| formula | space group | method | formation enthalpy [eV/atom] | observed |
|---|---|---|---|---|
| Li5Sn | Cmcm | r2SCAN | -0.32 | - |
| BrClHf | P21/m | HSEsol | -1.49 | - |
| CuC3NH4I | P-1 | r2SCAN+rVV10 | -0.11 | - |
| INO | C2/m | r2SCAN+D4 | 0.19 | - |
| CoO4Pd | P2/m | r2SCAN | -0.74 | - |
| Ni2SiW | P3m1 | r2SCAN | -0.21 | - |
| NiMnSc2O6 | P21/c | r2SCAN+U | -2.78 | - |
| Cs2F6TlY | Fm-3m | HSE06 | -3.22 | - |
| AsSnTe | P-3m1 | r2SCAN+rVV10 | -0.07 | - |
| AlH3 | Cmcm | r2SCAN | -0.06 | AlH3 (R-3c): formation enthalpy -11 kJ/mol (298 K, polymeric solid) |
| Bi2O3 | P-421c | r2SCAN+rVV10 | -1.33 | Bi2O3 (P21/c): formation enthalpy -573.9 kJ/mol |
| Hf(SeO3)2 | Pnnm | r2SCAN | -1.79 | - |
| NiSb6Ti2 | I4/m | r2SCAN | -0.18 | - |
| CsInTe2 | I4/mcm | HSE06 | -0.86 | - |
| HfOsRuSi | F-43m | r2SCAN | -0.69 | - |
| BeLuPt2Si | P4/nmm | r2SCAN | -0.99 | - |